Simulation summary

Task: estimate the OFR2 result for Al$_6$PAs$_5$ in C222, No. 21 (-1.5% (001) biaxial strain).
Answer: energy relative to the unstrained cell 3.970 meV/atom and mean in-plane stress, positive in tension -1.834 GPa

As measured, HfO2 (phase not stated) has a refractive index of 2.08 (at 480 nm).
Q: What does G0W0+BSE give for t-HfO$_2$?
A: The binding energy of the lowest direct exciton is 0.514 eV and the refractive index at 589 nm with excitons is 2.148.

Task: estimate the PET-OMAD-S (machine-learned potential) result for HgZn$_4$TeS$_4$ in P1, No. 1.
Answer: shear modulus (Hill average) 27.44 GPa, Young's modulus (Hill average) 72.19 GPa, highest zone-centre vibration of the computed cell 316.3 cm⁻¹, energy of mixing from HgZn4S5 and HgZn4Te5 in the I-4 structure 23.09 meV/atom, Poisson's ratio (Hill average) 0.315 and longitudinal speed of sound in a polycrystal 4.312 km/s

Q: What does DFT-PBEsol give for BaCaAg$_2$Te$_2$F$_2$ in P4mm, No. 99?
A: The lowest optical phonon at the zone centre (negative if imaginary) is 51.64 cm⁻¹, the mean electronic relative permittivity is 6.891 and the long-wavelength refractive index (mean over directions) is 2.625.

Task: estimate the DFT (r2SCAN) result for Ni$_2$CuIn in P4/mmm, No. 123.
Answer: density 9.512 g/cm³, mean distance to the nearest neighbour 2.604 Å, lattice constant a 3.817 Å, lattice constant c 3.543 Å and mean distance from the Ni site to its 12 nearest neighbours 2.636 Å

Q: What does DFT (r2SCAN) give for BaAl$_3$Si in I4mm, No. 107?
A: The volume is 23 Å³/atom.

Task: estimate the DFT-PBEsol result for MgYPtGe2 in I-4m2.
Answer: density of states within about 0.2 eV of the Fermi level 0.196 states/eV per atom, shear modulus (Hill average) 55.27 GPa, Young's modulus (Hill average) 141.5 GPa, elastic constant C11 163.5 GPa, elastic constant C12 74.51 GPa and elastic constant C13 75.90 GPa

Q: What does SevenNet-l3i5 (machine-learned potential) give for GaAl$_3$BP$_5$ in R3m, No. 160 (remark: without LO-TO splitting)?
A: The highest zone-center phonon frequency is 732 cm-1.

Q: What does hybrid DFT (HSE06) give for monteponite (CdO) (-2.4% axial strain in the [001] direction)?
A: The lowest optical phonon at the zone centre (negative if imaginary) is 220.4 cm⁻¹.

Q: What does DFT (r2SCAN) give for K$_2$MgH$_3$F in Immm, No. 71 (under 3 GPa pressure)?
A: The lowest optical phonon at the zone centre (negative if imaginary) is 123.1 cm⁻¹, the mean electronic relative permittivity is 2.669 and the long-wavelength refractive index (mean over directions) is 1.634.

Task: estimate the PET-MAD-S 1.6 (machine-learned potential) result for Ba$_2$IrO$_4$ in I4/mmm, No. 139 (+0.5% (110) biaxial strain) (remark: without LO-TO splitting).
Answer: highest zone-center phonon frequency 557 cm-1

Q: What does DFT (r2SCAN) give for Sc6PtAuIn4 in I4/mmm (remark: doubtful: the k-mesh, or the interpolation on it, may be too coarse)?
A: The lattice constant a is 4.742 Å and the lattice constant c is 22.61 Å.

Q: What does DFT (r2SCAN) give for TiCuAg in I4mm?
A: The volume is 15 Å³/atom.

Q: What does HISS give for KRbLaYTe$_3$S in Pm, No. 6 (remark: doubtful)?
A: The mean electron effective mass is 0.56 m_e.

Task: estimate the r2SCAN+rVV10 result for Al$_2$B in P-3m1, No. 164.
Answer: density of states within about 0.2 eV of the Fermi level 0.394 states/eV per atom and mean Fermi velocity 9.265 10⁵ m/s

Q: What does DFT (r2SCAN) give for Al$_2$GeTe in I-42d, No. 122?
A: The density is 3.944 g/cm³, the mean distance to the nearest neighbour is 2.524 Å, the lattice constant a is 5.983 Å, the lattice constant c is 11.96 Å and the mean distance from the Te site to its 4 nearest neighbours is 2.748 Å.

Task: estimate the DFT (r2SCAN) result for ordered GaP$_{0.8}$Sb$_{0.2}$ in Cm, No. 8.
Answer: mean distance from the P site to its 4 nearest neighbours 2.379 Å

Task: estimate the DFT (r2SCAN) result for MoGeO2 in C2/m (-1% biaxial strain in the (010) plane).
Answer: lattice constant a 4.802 Å, lattice constant b 2.823 Å, lattice constant c 7.037 Å, density 7.170 g/cm³, mean distance to the nearest neighbour 2.089 Å and shortest distance from Mo to its first shell of neighbours 2.100 Å

Q: What does optB88-vdW give for MgLaCu$_2$ in P6$_3$/mmc, No. 194?
A: The density of states within about 0.2 eV of the Fermi level is 0.727 states/eV per atom.

Task: estimate the RPA@PBEsol result for Sc2Sn in I4/mmm (remark: doubtful: it includes the strain energy of another functional's geometry).
Answer: formation energy -0.4 eV/atom

Task: estimate the DFT (r2SCAN) result for TlPF$_4$ in C2, No. 5.
Answer: static dielectric constant 15

Q: What does DFT (r2SCAN) give for HfW$_3$C$_2$As$_2$ in P3m1, No. 156 (at the lattice parameters of HfTa$_3$C$_2$As$_2$)?
A: The mean distance to the nearest neighbour is 2.317 Å and the mean distance from the W site to its 3 nearest neighbours is 2.184 Å.

Q: What does SevenNet-l3i5 (machine-learned potential) give for LaRu$_2$Si$_2$N in I4/mmm, No. 139 (remark: without LO-TO splitting)?
A: The highest zone-center phonon frequency is 909 cm-1.

Q: What does rev-vdW-DF2 give for TiSnS$_4$ in P-3m1, No. 164 (+0.75% (0001) biaxial strain)?
A: The volume is 21 Å³/atom.